Calculated properties

With HSE06 on r2SCAN geometries, we obtain for a Ga atom (neighbours O at 1.81, 1.82 and 1.89 Å; H at 1.65 Å; nearest metal In at 3.30 Å; 1.65 Å from the defect) at an O vacancy holding two H (charge 0; as two H on metals; the missing O was bonded to 2 In and 1 Ga; nearest metals Ga at 1.9 Å, In at 2.0 Å, In at 2.1 Å, In at 3.4 Å and In at 3.8 Å) in In-Ga-O in the amorphous phase (In:Ga at. ratio 2:1) (remark: such values missed their lab check; a learned potential made the glass; the structure isn't a minimum in HSE06; includes a lasting rearrangement of the glass) a ⁷¹Ga C_Q of 14.6 MHz and a quadrupolar asymmetry of 0.67.
Calculations on a Ga atom (bonded to 5 O; 3.56 Å from the defect) at interstitial H (charge +1; as a hydroxyl; nearest metals Ga at 2.3 Å, Ga at 2.8 Å, Ga at 2.9 Å, Zn at 2.9 Å and Ga at 3.1 Å) in Ga-Zn-O in the amorphous phase (Ga:Zn at. ratio 5:1) with LAK on r2SCAN geometries (remark: such values missed their lab check; a learned potential made the glass) yield a ⁷¹Ga C_Q of 25.2 MHz.
Calculations on a Ga atom (bonded to 5 O at 1.89 to 1.98 Å) in Ga-Zn-O in the amorphous phase (Ga:Zn at. ratio 2:1) (melt-quench model no. 3, without defects) with r2SCAN with semicore states (remark: such values missed their lab check; a learned potential made the glass; the sign means little, as η is near 1) yield a ⁷¹Ga C_Q of 8.0 MHz.
With HSE06 on r2SCAN geometries, we obtain for a Ga atom (bonded to 4 O; 3.78 Å from the defect) at interstitial H (charge +1; as a hydroxyl; nearest metals Ga at 2.2 Å, Ga at 2.4 Å, Ga at 2.5 Å, In at 2.9 Å and Ga at 3.3 Å) in In-Ga-O in the amorphous phase (In:Ga at. ratio 1:2) (remark: such values missed their lab check; a learned potential made the glass) a ⁷¹Ga C_Q of -16.7 MHz.
Calculations on a Ga atom (bonded to 5 O at 1.83 to 2.16 Å) in Ga2O3 in the amorphous state (melt-quench model no. 5, without defects) with r2SCAN with semicore states (remark: such values missed their lab check; a learned potential made the glass) yield a ⁷¹Ga C_Q of -22.4 MHz.
With LAK on r2SCAN geometries, we obtain for a Ga atom (bonded to 5 O; 3.05 Å from the defect) at an O vacancy holding one H (charge -1; as H on metal; the missing O was bonded to 3 Ga; nearest metals Ga at 1.6 Å, Ga at 1.8 Å, Ga at 2.5 Å, Ga at 3.4 Å and Ga at 3.6 Å) in In-Ga-O in the amorphous phase (In:Ga at. ratio 1:5) (remark: such values missed their lab check; a learned potential made the glass; metals trap two of the electrons, and in HSE06 such forms are almost never as stable as charge +1; the sign means little, as η is near 1) a ⁷¹Ga C_Q of 12.3 MHz.
Calculations on a Ga atom (neighbours O at 1.87, 1.87, 1.91 and 2.01 Å; H at 1.80 Å; nearest metal In at 2.95 Å; 1.8 Å from the defect) at interstitial H (charge -1; as H on metal; nearest metals Ga at 1.8 Å, In at 1.9 Å, Ga at 2.8 Å, Ga at 3.0 Å and Zn at 3.2 Å) in a-InGaZnO (In:Ga:Zn = 1:4:1) with r2SCAN (remark: such values missed their lab check; a learned potential made the glass; usually not the lowest form at this charge) yield a ⁷¹Ga C_Q of 20.9 MHz and a quadrupolar asymmetry of 0.10.
With LAK on r2SCAN geometries, we obtain for a Ga atom (with a share of the trapped electrons; neighbours O at 1.90, 1.91 and 2.09 Å; nearest metal Zn at 2.52 Å; 1.62 Å from the defect) at an O vacancy (charge 0; the missing O was bonded to 2 Ga and 1 Zn; nearest metals Zn at 1.5 Å, Ga at 1.6 Å, Ga at 2.5 Å, Zn at 3.0 Å and Ga at 3.3 Å) in Ga-Zn-O in the amorphous phase (Ga:Zn at. ratio 1:1) (remark: such values missed their lab check; a learned potential made the glass; the sign means little, as η is near 1) a ⁷¹Ga C_Q of -33.0 MHz and a quadrupolar asymmetry of 0.98.
With r2SCAN, we obtain for a Ga atom (bonded to 4 O; 2.85 Å from the defect) at an O vacancy holding one H (charge -1; as H on metal; the missing O was bonded to 3 In and 1 Zn; nearest metals In at 2.0 Å, Zn at 2.2 Å, In at 2.3 Å, In at 2.3 Å and Ga at 3.0 Å) in a-InGaZnO (In:Ga:Zn = 3:1:1) (remark: such values missed their lab check; a learned potential made the glass; it may ionize in a larger cell; metals trap two of the electrons, and in HSE06 such forms are almost never as stable as charge +1; includes a lasting rearrangement of the glass) a ⁷¹Ga C_Q of 17.5 MHz and a quadrupolar asymmetry of 0.85.
Calculations on a Ga atom (bonded to 4 O; 2.92 Å from the defect) at interstitial H (charge -1; as a hydroxyl; nearest metals Ga at 2.6 Å, In at 2.7 Å, In at 2.9 Å, In at 2.9 Å and Ga at 2.9 Å) in In-Ga-O in the amorphous phase (In:Ga at. ratio 1:1) with r2SCAN (remark: such values missed their lab check; a learned potential made the glass; metals trap two of the electrons, and in HSE06 such forms are almost never as stable as charge +1) yield a ⁷¹Ga C_Q of -34.3 MHz and a quadrupolar asymmetry of 0.63.
With r2SCAN, we obtain for a Ga atom (bonded to 4 O; 3.83 Å from the defect) at interstitial H (charge +1; as a hydroxyl; nearest metals Zn at 2.4 Å, Zn at 2.5 Å, Zn at 2.6 Å, Zn at 2.8 Å and Zn at 2.8 Å) in Ga-Zn-O in the amorphous phase (Ga:Zn at. ratio 1:5) (remark: such values missed their lab check; a learned potential made the glass; the sign means little, as η is near 1) a ⁷¹Ga C_Q of -17.3 MHz and a quadrupolar asymmetry of 0.99.
With LAK on r2SCAN geometries, we obtain for a Ga atom (bonded to 4 O at 1.82 to 1.88 Å) (the higher in coupling of 2 such) in amorphous In-Ga-Zn oxide (In:Ga:Zn = 2:1:2) (defect-free, quenched sample 5) (remark: such values missed their lab check; a learned potential made the glass) a ⁷¹Ga C_Q of 19.0 MHz.
Calculations on a Ga atom (neighbours O at 1.80, 1.81, 1.82 and 1.91 Å; nearest metal Ga at 2.81 Å; 2.28 Å from the defect) at an O vacancy (charge +2; the missing O was bonded to 1 In and 2 Ga; nearest metals Ga at 2.3 Å, Ga at 2.4 Å, In at 2.6 Å, Zn at 2.8 Å and Ga at 3.1 Å) in a-InGaZnO (In:Ga:Zn = 2:3:1) with r2SCAN (remark: such values missed their lab check; a learned potential made the glass; includes a lasting rearrangement of the glass) yield a ⁷¹Ga C_Q of 18.5 MHz and a quadrupolar asymmetry of 0.38.
Calculations on a Ga atom (bonded to 4 O at 1.83 to 1.88 Å) (the lower in coupling of 2 such) in a-InGaZnO (In:Ga:Zn = 3:2:1) (melt-quench model no. 3, without defects) with r2SCAN with semicore states (remark: such values missed their lab check; a learned potential made the glass) yield a ⁷¹Ga C_Q of 16.8 MHz.